{"formula": "molybdenum mononitride (MoN)", "sg": "P6₃/mmc, No. 194", "case": "+1% uniaxial strain parallel to [0001]", "xc": "HSE12s", "frequency of the lowest Γ-point optical mode (negative values denote imaginary frequencies) [cm-1]": 124.5}
{"formula": "NH4At", "sg": "Imm2", "xc": "PBEsol", "calculated min. direct gap [eV]": 2.964}
{"formula": "zinc-blende ZnSe", "sg": "F4̄3m, No. 216", "case": "-3% uniaxial strain parallel to [111]", "xc": "HSE06", "calculated E_g [eV]": 2.3, "measured": "unstrained ZnSe (cubic, F-43m): band gap 2.8 eV"}
{"formula": "ordered Ba₀.₂Ca₀.₈Te", "sg": "C2/m, No. 12", "xc": "HSE06", "calculated E_g [eV]": 2.1}